rVV10 predicts that a neutral Mo-on-W antisite (site 2 of 2) in W3MoS8 in P-6m2 (48-atom cell, from the pure elements) has a formation energy E<sub>f</sub> of -0.2 eV.

PET-MAD-S 1.6 (machine-learned potential) predicts that a neutral C-on-Si antisite (next to 2 Ge and 2 Si) in Si2CGe in Pmm2 (32-atom cell, from the pure elements) has a formation energy E<sub>f</sub> of 0.2 eV.

PET-OMAD-S (machine-learned potential) predicts that neutral Se on the Mg site (Se<sub>Mg</sub>) in a sheet of MgNSe<sub>3</sub> (30-atom supercell, elemental reference states) has a formation energy E<sub>f</sub> of 2.7 eV.

PBE+rVV10L gives a neutral Li interstitial defect (Li<sub>i</sub>) in CdInGaSe<sub>4</sub> in I-4 (35-atom supercell, elemental reference states) (remark: doubtful: it includes the strain energy of another functional's geometry) a formation energy E<sub>f</sub> of -1.1 eV.